When the gas-phase reaction Mo(CO)5(PH3) → Mo(CO)5 + PH3 is calculated with PBE0-D3(BJ) (remark: this method missed its lab check), the reaction entropy at 298 K and 1 bar is 141 J/(mol K). We ran ωB97X-D3(BJ) on the gas-phase abstraction Pt(CH3)2(CO)2 + OH → Pt(CH2)(CH3)(CO)2 + H2O and found that its entropy of reaction at 298 K and 1 bar is 4.4 J/(mol K) and its zero-point energy difference (products minus reactants) is -0.8 kJ mol⁻¹.